Simulation summary

GeH3Cl (Cmc21) (under 4 GPa pressure) was studied in rVV10, where its volume equals 13 Å³/atom.
Within DFT-r2SCAN, Al3PSb2 (I-4m2) (-0.5% isotropic strain within the (110) plane) is found to have a volume of 26 Å³/atom.
AgGaGeSe4 (I-4) was studied in DFT-HSE06, where its volume equals 26 Å³/atom.
Within BEEF-vdW, Zn6Ti3Si2Ge (C2/m) is found to have a volume of 15 Å³/atom.
AlB5N6 (P3m1) (under 10 GPa pressure) was studied in DFT-PBEsol, where its volume equals 6 Å³/atom.
AlGaS2Se (Cm) (+0.5% isotropic strain within the (100) plane) was studied in HSE12, where its volume equals 23 Å³/atom.
In6NP2As3 (P3m1) (-1% isotropic strain within the (0001) plane) was studied in N12, where its volume equals 24 Å³/atom.
Hg5CdS2Se4 (P1) was studied in MACE-MPA-0 (machine-learned potential), where its volume equals 30 Å³/atom.